crystal, symmetry, case, method, energy of substitution [eV]
monoclinic ScCu5Ga7, #8, "Zn-on-Ga substitution (next to 4 Cu, 9 Ga and 1 Sc), 1 in 14", DFT-r2SCAN, -0.1